1. La2 O7 Zr2 in No. 12: r²SCAN highest lattice vibrational frequency 832 cm^-1, highest Γ-point LO phonon wavenumber 832 cm^-1, average phonon wavenumber 309 cm^-1, θD (from mean phonon frequency) 593 K, largest phonon band gap 39 cm^-1, vibrational energy at 0 K 57.5 meV atom⁻¹
2. Ag2 S4 Sc1 Y1 in No. 10: HSE06 optical dielectric constant 6.75, refr. index 2.60, birefringence 0.127, sub-bandgap reflectance 0.197, electronic polarizability volume 25.7 Å³ per formula unit